Computed values

Within DFT-HSE06, RbBCl3 (space group Pnnm) is found to have a calculated Eg of 6.21 eV.
Within DFT-HSE06, BaPd4SnP2 (space group P4/mmm) is found to have a calculated Eg of 0.00 eV.